Compound, Space group, Functional, Electron effective mass in a direction tilted 4 degrees from the c axis [m₀]
Tl₂Hg₂NiCl₈, C2/m, r2SCAN+U+rVV10, 7.9